compound & space group & system & theory & remark & result \\
\hline
monoclinic ZrO2 & P21/c & N on O's site, on the O site with 3 Zr neighbours at a mean 2.09 Å, net spin 1 μB at charge +2 and 0 μB at charge +1, in a metastable form at charge +2 & DFT-HSE06 & one charge is never the lowest (negative U); such values missed their lab check & full width at half maximum of the emission band at 0 K for electron capture at charge +2 0.61 eV \\
corundum (Al2O3) & - & tungsten substitutional on aluminum, total spin moment of 2 μB in the +1 charge state and 3 μB in the 0 charge state & DD-r²SCAN & a lower state was found; such values missed their lab check & full width at half maximum of the emission band at 0 K for electron capture at charge +1 0.78 eV; photoluminescence linewidth at 0 K for recombination of a valence-band hole with the defect in charge state 0 0.77 eV \\
Si-I & - & complex of a substitutional carbon impurity and chlorine at an interstitial site, total magnetic moment 1 μB for q = 0 and 0 μB for q = -1, metastable configuration at q = -1 & DD-r²SCAN & one charge would lose its carrier to a band; such values missed their lab check & photoluminescence linewidth at 0 K for recombination of a valence-band hole with the defect in charge state -1 0.16 eV \\
cubic C & Fd-3m, cubic & complex of a substitutional beryllium impurity and a carbon vacancy, total spin moment of 2 μB in the -2 charge state and 1 μB in the -3 charge state & DFT-HSE06 & an unsure charge correction; such values missed their lab check & photoluminescence linewidth at 0 K for recombination of a valence-band hole with the defect in charge state -3 0.19 eV \\
cubic SeZn & - & chromium substitutional on zinc, total spin moment of 4 μB in the 0 charge state and 5 μB in the -1 charge state & DFT-HSE06 & such values missed their lab check & photoluminescence linewidth at 0 K for recombination of a valence-band hole with the defect in charge state -1 0.15 eV \\
β-Ga2O3 & C2/m & Li on Ga's site next to a vacancy of O, on the Ga site with 4 O neighbours at a mean 1.84 Å and the O site with 3 Ga neighbours at a mean 1.91 Å, net spin 1 μB at charge +1 and 0 μB at charge 0 & DFT-HSE06 & such values missed their lab check & full width at half maximum of the emission band at 0 K for electron capture at charge +1 0.61 eV \\
4H-CSi & - & complex of a phosphorus substitutional on carbon and a carbon self-interstitial, hexagonal C site, spin moment 1 μB in charge state 0 and 0 μB in charge state -1 & HISS & such values missed their lab check & full width at half maximum of the emission band at 0 K for electron capture at charge 0 0.37 eV; photoluminescence linewidth at 0 K for recombination of a valence-band hole with the defect in charge state -1 0.44 eV \\
zinc-blende GaAs & F-43m & Be on Ga's site next to a vacancy of Ga, net spin 3 μB at charge -1 and 2 μB at charge -2, in a metastable form at charge -1 & HISS & the spin is unsure; the pair isn't bound at some charges; such values missed their lab check & photoluminescence linewidth at 0 K for recombination of a valence-band hole with the defect in charge state -2 0.11 eV \\
A-type La2O3 & - & nickel substitutional on lanthanum, total spin moment of 6 μB in the +3 charge state and 5 μB in the +2 charge state & HISS & the same atoms are lower as another defect; the spin is unsure; such values missed their lab check & full width at half maximum of the emission band at 0 K for electron capture at charge +3 0.48 eV \\
alpha-GaN & - & complex of a vacant gallium site and fluorine at an interstitial site, total spin moment of 1 μB in the -1 charge state and 0 μB in the -2 charge state & DD-r²SCAN & such values missed their lab check & full width at half maximum of the emission band at 0 K for electron capture at charge -1 0.41 eV; photoluminescence linewidth at 0 K for recombination of a valence-band hole with the defect in charge state -2 0.37 eV \\
rock-salt MgO & - & tin substitutional on magnesium, total spin moment of 1 μB in the +1 charge state and 0 μB in the 0 charge state & HISS & one charge is never the lowest (negative U); such values missed their lab check & full width at half maximum of the emission band at 0 K for electron capture at charge +1 0.80 eV; photoluminescence linewidth at 0 K for recombination of a valence-band hole with the defect in charge state 0 0.78 eV \\
B4 OZn & - & complex of a sodium substitutional on zinc and a vacant oxygen site, total spin moment of 1 μB in the 0 charge state and 0 μB in the -1 charge state & DFT-HSE06 & one charge is never the lowest (negative U); such values missed their lab check & photoluminescence linewidth at 0 K for recombination of a valence-band hole with the defect in charge state -1 0.39 eV \\